Computed values

Compound; Symmetry; Method; Result
Ag2Cr3TaS8; #166; HSE; "calculated direct band gap 0.67 eV; calculated electronic band gap Eg with SOC included 0.65 eV"
Ba2AlSiP; P21/m; HSE; "calculated direct band gap 0.90 eV; calculated electronic band gap Eg with SOC included 0.64 eV"
InMoF6; Fm-3m; HSE; calculated direct band gap 3.07 eV
Cu2CdSnTe2Se2; #42; HSE; "calculated direct band gap 0.49 eV; calculated electronic band gap Eg with SOC included 0.37 eV; calculated lowest direct bandgap including spin-orbit interaction 0.37 eV"
Ti2VSe4; #8; HSE; calculated direct band gap 1.23 eV
C8H6Br2HgN4; #14; r2SCAN+rVV10; "calculated direct band gap 2.23 eV; calculated electronic band gap Eg with SOC included 2.17 eV"
K2YPuO4; #10; HSE; calculated direct band gap 2.66 eV
NaCd2AlS4; I-42m; r²SCAN; calculated direct band gap 2.56 eV
Ba3PbF8; #139; HSE; "calculated direct band gap 7.16 eV; calculated electronic band gap Eg with SOC included 6.30 eV; calculated lowest direct bandgap including spin-orbit interaction 6.41 eV"
CaPtNpO6; #163; HSE; calculated direct band gap 3.07 eV
PbCu2F6; #12; HSE; "calculated direct band gap 4.41 eV; calculated electronic band gap Eg with SOC included 4.35 eV"
Sr2ThH8; Immm; HSE; "calculated direct band gap 3.28 eV; calculated electronic band gap Eg with SOC included 2.41 eV; calculated lowest direct bandgap including spin-orbit interaction 3.28 eV"